{"compound": "Al4 Ga2 S3 Se3", "system": "nanosheet", "method": "DFT-PBE", "remark": "doubtful", "b-axis length [Å]": 19.20}
{"compound": "monoclinic Cu2 In1 O4 Sc1", "space_group": "C2/m, #12", "system": "N-on-O substitution (NO) (site 1 of 2), ε_biaxial = -0.75%, strain plane (001) in the ordered-cell basis, doping level 1/16", "method": "DFT (r2SCAN)", "calculated largest energy gap near the Fermi level [eV]": 1.511, "calculated gap between the highest occupied and lowest unoccupied levels [eV]": 0.000}
{"compound": "orthorhombic Nb1 P1 S1", "space_group": "Immm, #71", "system": "neutral vacancy on the P sublattice (VP), 30-site supercell, all Δμ = 0 relative to the elemental phases", "method": "DFT (r2SCAN)", "remark": "doubtful: it includes the strain energy of another functional's geometry", "formation energy E_f [eV]": 1.2}
{"compound": "rhombohedral ordered Ga₀.₅Al₀.₅As₀.₅Sb₀.₅", "space_group": "R3m, #160", "system": "Ge-on-As substitution (GeAs), on 1 of 7 sublattice sites", "method": "DFT-PBE", "calculated largest energy gap near the Fermi level [eV]": 0.361, "calculated gap between the highest occupied and lowest unoccupied levels [eV]": 0.000}